thermal ALD of Ru on Ru(10-15) using Ru(cymene)(chd) followed by O$_{3}$ and then H$_{2}$ (doses: 10 Pa for 2 s then 100 Pa for 10 s then 100 Pa for 10 s, with 5 s purges, chd: 1,3-cyclohexadiene, cymene: p-cymene) was studied in a mean-field microkinetic model on RPBE//rev-vdW-DF2 (worse than guessing on published processes) (remark: this model missed its lab check; every site acts as a step edge in the model; the precursor already loosens a ligand as it lands; the model has no sink for the precursor's carbon, so any that stays limits growth; unlimited, CVD-like growth from an endless supply of gas), where its net Ru gain per ALD cycle at a substrate temperature of 200 °C equals 20 atoms/nm² and its net Ru gain per ALD cycle at a substrate temperature of 300 °C equals 33000 atoms/nm².
a bilayer of BiTeI (Te-Bi-I from the bottom) on BiTeI (I-Bi-Te from the bottom) sliding from AcB CaB to AcB AbC stacking (stacking sequence read from the bottom up, capital letters denote anions) was studied in optB86b-vdW (remark: not checked against measurements; sensitive to the choice of valence shells), where its layer-layer binding energy equals 20.07 meV/Å^2, its energy barrier for interlayer sliding equals 30.52 meV per unit cell, its barrier height per unit area along the sliding path equals 1.871 meV/Å^2 and its critical shear stress for interlayer sliding equals 383 MPa.
Within rev-vdW-DF2, an adsorbed zinc cluster of 3 atoms on clean GaAs(110) (non-reacted adsorption configuration) (remark: the same calculation in r2SCAN+rVV10 missed its lab check; may include a change of the surface itself) is found to have a heaped or upright form energy, taken relative to the flat-lying form of 0.33 eV.
Within GGA-PBEsol, In_1 on Ag(111) (remark: the same calculation in r2SCAN+rVV10 missed its lab check on barriers) is found to have an adatom migration barrier for hopping in the most favourable direction of 0.042 eV.
A C atom (in C4O4W; bonded to O and W; one of 4 alike) of the adsorbed product of the step W(CO)5* → W(CO)4* + CO* (earlier: W(CO)6 dissociates at its bond to CO) on bare Pt(111) (coverage 0.94 per nm²) was studied in RPBE ΔSCF on r2SCAN+rVV10 geometries (remark: its lab check passed, but had no case like this; the program warned about the relaxation's electronic state; the product may have lower forms), where its C 1s BE (vs. E$_{F}$, one-point calibration to experiment) equals 285.18 eV.
a Ge dangling bond with three Ge back-bonds in the near-interface region of Ge(001) covered by HfO$_{2}$ (0.7 Å into the Ge from interface 2, the lower (001) face of Ge against HfO2, total charge 0, reaction: Ge-H + H′2 → Ge-H′ + HH′) was studied in HISS (remark: one path at one site in one model; an end point may not be fully relaxed; the path dips below its start; not checked against measurements), where its total-energy change from initial to final state equals 0.00 eV.
Migration of the C interstitial in zinc-blende indium monophosphide (path: the lowest for long-range travel, charge +2) was studied in r²SCAN (remark: a rival form or path lies close; this method missed its lab check), where its ΔV$_{m}$ (> 0 if the migration barrier rises under compression) equals -3.2 Å3, its rate of change of the diffusion barrier with equibiaxial tensile strain in the (001) plane, lowest value over orientations equals -37 meV/%, its highest slope of migration energy vs. tensile biaxial strain in the (001) plane among hop orientations equals 111 meV/%, its smallest signed change in migration barrier per unit tensile strain over all orientations, uniaxial stress along [110] equals -41 meV/% and its maximum strain derivative of the migration barrier over orientations, uniaxial stress along [110] (tensile strain positive) equals 90 meV/%.
Within r2SCAN+rVV10, the band of the symmetric C-H stretch of CH2 bonded to two C (2 modes per cell) at the reacting site after the step O-H* + SiMe3(NC4H8) → O-SiMe2(NC4H8)* + CH4 on a-SiO$_{2}$ (4.1 OH/nm²) (simulation cell of 1.5 nm²) (remark: such values missed their lab check in r2SCAN+rVV10; one small patch, and a learned potential made the glass; the product may have lower forms) is found to have an ω$_{harm}$ (lowest mode of the band) of 3026 cm-1 and a maximum harmonic wavenumber among the band's modes of 3038 cm-1.